Crystal & Space group & Functional & m_e* [m_e] \\
\hline
monoclinic SrAg2PdF6 & P2_1/c & r2SCAN & 11.00 \\
CdIrF6 & R-3 & r2SCAN & 19.00 \\
TlInPo2 & I4/mcm & r2SCAN+rVV10 & 0.15 \\
monoclinic ordered K0.5Na0.5CeBr4 & P2/m & r2SCAN+U & 42.00 \\
TlSe-type In0.5Ga0.5Se & - & HSE06 with spin–orbit coupling & 0.32 \\
Pr2GeBrCl & P3m1 & r2SCAN+rVV10 & 0.30 \\
orthorhombic C4H2F2N2O3 & P2_12_12_1 & r2SCAN+rVV10 & 11.00 \\
rhombohedral K4Ce3TiS8 & R-3m & r2SCAN+rVV10 & 2.40 \\
AgHgNiF6 & C2/c & r2SCAN+U & 2.80 \\
AgNbCl6 & C2/m & r2SCAN+rVV10 & 2.10 \\
monoclinic Y2MgVO6 & P2_1/c & r2SCAN+U & 23.00 \\
monoclinic MgGe2O5 & C2/c & r2SCAN & 0.33 \\
monoclinic BaIr4S8 & C2/m & r2SCAN & 2.00 \\
hexagonal RbScTe2 & P6_3/mmc & r2SCAN+rVV10 & 0.69 \\
monoclinic Rb3HoTm2S6 & C2/m & r2SCAN+rVV10 & 0.52 \\
KNbO2F2 & P21/m & r2SCAN & 1.30 \\
orthorhombic Fe3O4 (triiron tetraoxide) & Imma & r2SCAN+U & 2.20 \\
Cs2NiVS4 & C2/c & r2SCAN+rVV10 & 11.00 \\
triclinic SrAlSi5O2N7 & P1 & r2SCAN & 0.48 \\
triclinic Sn2GeF6 & P-1 & r2SCAN & 0.91 \\
Rb2BaSnTe4 & I-42m & r2SCAN+rVV10 & 0.42 \\
orthorhombic BaSrMgTe3 & Pnma & r2SCAN+rVV10 & 0.41 \\
orthorhombic YCrS3 & Pnma & r2SCAN & 0.99 \\
tetragonal RbPaSeS2 & P4/mmm & r2SCAN+rVV10 & 4.30 \\